DFT results

Q: What does PBEsol give for orthorhombic Cs4F3Br [Pmmm]?
A: The electron band mass is 0.41 m_0.

Task: estimate the rSCAN result for monoclinic Al4AsPSb2 [C2].
Answer: electron band mass 0.32 m_0